{"compound": "galena (PbS)", "space_group": "Fm-3m", "system": "manganese interstitial (Mn_i)", "method": "DD-RSH-CAM", "remark": "this charge state isn't settled", "closest manganese–sulfur distance, charge state +2 [Å]": 2.48}